Task: estimate the DFT-PBEsol result for the band of the bend of CH bonded to two C and Hf (the 6th highest in wavenumber of 7 such; one mode per cell) at the reacting site after the step O-H* + Hf(MeCp)2Me(OMe) → O-Hf(MeCp)Me(OMe)* + MeCpH on α-cristobalite SiO$_{2}$(101) slab bearing 4.9 single silanols (≡Si-OH) per square nanometer of surface (1.6 nm² cell) (remark: not checked against measurements; the product may have lower forms; rough, from few k-points).
Answer: in-plane IR intensity per cell (x + y) 11 km/mol

Q: What does DFT-PBEsol give for the band of the bend of GeH bonded to B, Ge and two Si (mixed with the Ge-B stretch of BH2 bonded to two Ge; 2 modes per cell) at the reacting site after the step BH3(g) + H* → BH2* + H2(g) (at a surface Ge atom next to Ge) on H-terminated Si(001)-(2×1) (2.4 nm² cell) (remark: not checked against measurements; the product may have lower forms)?
A: The surface-normal component of the infrared intensity per cell is 0.8 km/mol.

Q: What does DFT-PBEsol give for the band of the O-H stretch of OH bonded to Ga and In (one mode per cell) at the reacting site before the step O-HfCl3* + H2O → O-HfCl2(OH)* + HCl (earlier: HfCl4 binds at O-H and loses Cl as HCl) on amorphous InGaZnO4 with 6.9 OH per nm² (1.2 nm² cell) (remark: not checked against measurements; one small patch, and a learned potential made the glass; other bonds also changed, which the equation doesn't show; rough, from few k-points)?
A: The in-plane IR intensity per cell (x + y) is 89 km/mol.

Q: What does DFT-PBEsol give for the band of the Si-H stretch of SiH bonded to three C (4 modes per cell) at the reacting site after the step Si-H* + Hf(NMe2)4 → Si-Hf(NMe2)3* + HNMe2 on 4H-SiC(0001) surface with each topmost Si atom terminated by one H (1.0 nm² cell) (remark: not checked against measurements; the product may have lower forms)?
A: The surface-normal component of the infrared intensity per cell is 66 km/mol.

Task: estimate the rev-vdW-DF2 result for the band of the symmetric N-C stretch of CH3 bonded to N (one mode per cell) at the reacting site after the step Ge-H* + SiMe3(NMe2) → Ge-NMe2* + SiHMe3 on H-passivated Ge(100)-2×1 surface made up of H–Ge–Ge–H dimers (1.3 nm² cell) (remark: not checked against measurements; the product may have lower forms).
Answer: surface-normal component of the infrared intensity per cell 18 km/mol

Task: estimate the r2SCAN+rVV10 result for the band of the antisymmetric Si-C stretch of CH3 bonded to Si (mixed with the rock of CH3 bonded to Si; the lower in wavenumber of 2 such; one mode per cell) at the reacting site after the step N-H* + SiMe3(NMe2) → N-SiMe2(NMe2)* + CH4 on β-Si$_{3}$N$_{4}$(0001) with 6.0 NH$_{2}$/nm² and 6.0 NH/nm² (1.5 nm² cell) (remark: not checked against measurements; the product may have lower forms).
Answer: surface-normal component of the infrared intensity per cell 0.0 km/mol

Task: estimate the DFT-PBEsol result for the band of the antisymmetric C-H stretch of CH3 bonded to N (3 modes per cell) at the reacting site after the step O-H* + Hf(NMe2)4 → O-Hf(NMe2)3* + HNMe2 on MgO(111) hydroxylated to 13.1 bridging OH per nm² (0.9 nm² cell) (remark: not checked against measurements; the product may have lower forms).
Answer: surface-normal component of the infrared intensity per cell 5.3 km/mol

Q: What does rev-vdW-DF2 give for the band of the antisymmetric La-O stretch of O bonded to three La and Mo (mixed with the La-O stretch of O bonded to La and Mo; 2 modes per cell) at the reacting site after the step MoO2Cl2 → MoO2Cl* + Cl* on clean (0001) facet of hexagonal La$_{2}$O$_{3}$ (1.2 nm² cell) (remark: not checked against measurements; the product may have lower forms; less sure, as it couples to atoms that were held)?
A: The surface-normal component of the infrared intensity per cell is 0.0 km/mol.